1. Ba₄YPt₃O₁₂ [C2/m, No. 12], (010) face, 2 O termination above 2 O and Ba₄YPt₃O₄: DFT-r2SCAN mean tensile surface stress (τ11 + τ22)/2 -0.3 N/m
2. HoAgPb [P63mc], (10-10) surface, ending in AgPb over 2 Ho: DFT-r2SCAN mean tensile surface stress (τ11 + τ22)/2 1.5 N/m